Calculated properties

HSE06 predicts that I incorporated on the S sublattice (IS) in PdBiS (No. 198) (1/8 substitution) has a ΔE<sub>sub</sub> of 0.66 eV.

RS-DDH predicts that a neutral N vacancy (next to 3 Al and 1 In) in InAl3N4 (Amm2) (32-atom cell) (remark: doubtful: the moment doesn't fit the electron count, so bands are partly filled on this k-mesh) has a calculated largest energy gap near the Fermi level of 2.364 eV, a calculated energy gap between occupied and unoccupied states of 0.000 eV, a net spin magnetization integrated over the cell of 0.750 μ_B and a maximum site-projected spin moment of 0.066 μ_B.

MS-B86bl predicts that a neutral O vacancy (VO) (site 4 of 4) in TiSi<sub>3</sub>O<sub>8</sub> (No. 47) (36-atom supercell) has a calculated largest energy gap near the Fermi level of 1.855 eV and a calculated energy gap between occupied and unoccupied states of 0.155 eV.

PBEsol gives MgBi<sub>2</sub> (001) (No. 12) (8.6-Å-thick slab) (remark: doubtful) a DOS within ~0.2 eV of E<sub>F</sub> of 0.454 states/eV per atom.

HSE06 gives Zr<sub>3</sub>Cr<sub>2</sub>N<sub>5</sub> (100) (No. 12) (4.4-Å-thick slab) a calculated energy band gap of 0.00 eV.

r2SCAN predicts that Mg incorporated on the In sublattice (MgIn) (site 1 of 2) in Pt<sub>12</sub>PdIn<sub>3</sub> (No. 123) (1/6 substitution) has a ΔE<sub>sub</sub> of -0.75 eV.

rev-vdW-DF2 gives NbW (No. 38) (remark: doubtful) a DOS within ~0.2 eV of E<sub>F</sub> of 0.673 states/eV per atom.

r2SCAN predicts that Hg incorporated on the In sublattice (HgIn) in Ti<sub>6</sub>MnIn<sub>2</sub> (No. 189) (1/6 substitution) has a DOS within ~0.4 eV of E<sub>F</sub> of 1.066 states/eV per atom.